Calculated properties

LDA gives GeB (space group Iba2, orthorhombic) (with the lattice vectors of GeC) a N(E) within ~0.2 eV of EF of 0.288 states/eV per atom.